First-principles data

a shorted capacitor of wurtzite Al0.67Sc0.33N (0001) between Pt(111) electrodes (8 cation planes thick, ordered alloy with zigzag chains of the rarer cation, fcc Pt strained to fit the film, abrupt single-domain model, with Mo in place of the metal of the electrode's first plane at its top interface) was studied in r2SCAN+rVV10 (remark: not checked against measurements; an electrode reconstructed), where its average electron barrier of the two contacts, poled up minus poled down equals 0.12 eV, its up-polarity energy with respect to down polarity equals 2.31 J m-2 and its top-electrode voltage needed to cancel the built-in energy bias between the two polarities, to first order equals -1.04 V.

Within optB88-vdW//rev-vdW-DF2, the reaction AlH(EtCp)* → Al(EtCp)* + H* on Al-terminated NiAl(100) (remark: this method puts whole depositions too far uphill; an adsorbate's ring lies on the surface, and has nearly left its metal) is found to have a Δ_rE for separately adsorbed species of 0.01 eV.

Within GGA-PBEsol, tungsten monocarbide (WC) [P-6m2, No. 187] (WC structure, uniaxial tensile stress along [0001] superimposed on a constant 4 GPa hydrostatic pressure, stress and strain measured from the pressurized state) (remark: past the first instability in r2SCAN) is found to have a σ_true at 30% tensile strain of 113.2 GPa, a σ_true at 32.5% tensile strain of 112.0 GPa and a σ_true at 35% tensile strain of 109.8 GPa.

Within r2SCAN+rVV10, a surface Si atom (bonded to 3 N, and to F of the adsorbate; 0.4 Å below the adsorbate-free surface's top heavy atom) beside intact adsorbed octafluorocyclobutane on bare β-Si3N4(0001) (coverage 0.67 per nm²) (remark: the surface is metastable, as it has a lower form; at best metastable, as a reacted form is lower) is found to have a minimum Si–N bond length of 1.60 Å, a max. Si-N bond distance of 1.76 Å and a Si–F(ads) bond length of 1.95 Å.

Within r2SCAN ΔSCF on r2SCAN+rVV10 geometries, a surface Si atom (bonded to 3 Si, and to C of the adsorbate; 0.3 Å below the adsorbate-free surface's top heavy atom) beside intact adsorbed Pt(MeCp)Me3 on bare Si(100) p(2×2) surface with tilted dimers (adsorbate coverage of 0.85 per nm²) (remark: its lab check passed, but had no case like this; partly dissociated, with a bond stretched by over 18%; at best metastable, as a reacted form is lower) is found to have an E_B(Si 2p3/2) (adsorbate-free surface E_vac = 0, calibrated to one experimental line) of 104.44 eV, a silicon 2p3/2 core-electron binding energy shift (ΔCEBE) from the same level in the substrate of 0.19 eV, an initial-state contribution to the Si 2p3/2 core-level shift relative to the substrate peak of 0.08 eV and a ΔBE_final(Si 2p3/2) vs. substrate peak of 0.11 eV.

The band of the C-C stretch of CH3 bonded to C (mixed with the N-C stretch of CH2 bonded to C and N; the lower in wavenumber of 2 such; one mode per cell) at the reacting site after the step O-H* + (O)2Hf(NEtMe)2* → (O)3Hf(NEtMe)* + HNEtMe (earlier: Hf(NEtMe)4 binds at O-H and loses NEtMe as HNEtMe, then the grafted group loses NEtMe as HNEtMe to another O-H) on a-SiO2 surface at a coverage of 4.1 OH/nm² (cell area 1.5 nm²) was studied in r2SCAN+rVV10 (remark: not checked against measurements; one small patch, and a learned potential made the glass; the product may have lower forms), where its IR intensity per cell with the field normal to the surface equals 35 km/mol.

An O atom (of a hydroxyl; neighbours Zn at 2.01 Å (which has 4 O), Zn at 2.06 Å (4 O), Zn at 2.10 Å (4 O); H at 0.968 Å; 0.97 Å from the defect) at interstitial H (charge +1; as a hydroxyl; nearest metals Zn at 2.6 Å, Zn at 2.6 Å, Zn at 2.7 Å, Zn at 3.1 Å and Ga at 3.4 Å) in amorphous gallium-zinc oxide (1:5 Ga:Zn) was studied in LAK ΔSCF on r2SCAN geometries (remark: a learned potential made the glass; includes a lasting rearrangement of the glass; without the cell's charged background, about 0.2 eV higher per unit of positive charge), where its core-electron binding energy shift ΔCEBE of O 1s from the O mean in the defect-free film equals 1.69 eV.

Within r²SCAN, the aluminum–lithium complex (Al_Mg–Li_Mg) in magnesia (MgO) (lowest-energy configuration for each charge state) (remark: not checked against measurements) is found to have a defect relaxation volume for q = 0 of -4.8 Å^3, a minimum dE_f/dε over defect orientations for biaxial tensile strain in the (001) plane, charge state 0 of 67 meV/%, a (dE_f/dε_∥)_max over orientations, (001) biaxial strain, tension positive, q = 0 of 75 meV/%, a minimum ∂E_form/∂ε over orientations, uniaxial tension along [110] with lateral relaxation, charge state 0 of 30 meV/% and a highest slope of formation energy vs. tensile strain among defect orientations, uniaxial stress along [110], charge 0 of 42 meV/%.

the protonolysis reaction Al(CH3)Cl2(g) + HCl(g) → AlCl3(g) + CH4(g) was studied in PW6B95-D3(BJ)//ωB97X-D3(BJ) (remark: the same calculation in ωB97M-V missed its lab check on activation energies), where its 298 K activation enthalpy for the singlet channel measured from the separated-reactant asymptote equals 10.3 kJ/mol.

the reaction RuCl4* → RuCl3* + Cl* on Al-terminated RuAl(100) precovered with 4.7 C2H5 per nm² (1.07 nm² cell) was studied in r2SCAN+rVV10//rev-vdW-DF2 (remark: the same calculation in rev-vdW-DF2 missed its lab check on clean surfaces' barriers; the layer rearranges into a higher form than its reference, and a lower one may exist; the barrier may be too high, as the path starts above the reactants' lowest state; may be bound too weakly, as this method favours another spin), where its activation barrier relative to the adsorbed reactant equals 0.75 eV.

Ge(100)-(2×1), with one H on each dimer atom, after adsorbing 18.8 O per nm² (1.28 nm² cell) was studied in r2SCAN+rVV10 (remark: a rebuilt layer, which a real surface needn't reach), where its q_Ge from Bader analysis before modification, averaged over surface Ge that will bond to 2 added O equals -0.01 e, its mean net atomic charge (Bader) after modification, surface Ge with 2 added O neighbors equals 1.28 e, its mean d(Ge–Ge) of intact back bonds, pre-modification, surface Ge receiving 2 added O equals 2.461 Å and its mean bond distance from surface Ge carrying 2 added O to its back-bonded Ge neighbours, intact bonds, after modification equals 2.441 Å.

An ordered monolayer of the carboxylic acid C7HF5O2 (R-COOH → RCOO* + ½ H2, R = pentafluorophenyl) on clean TiN(100) (packing density 3.74 molecules/nm², 2 per supercell) was studied in BEEF-vdW on rev-vdW-DF2 geometries (remark: this kind of calculation missed its lab check; such changes were mostly too negative), where its overlayer-induced change in work function ΔW equals 1.87 eV.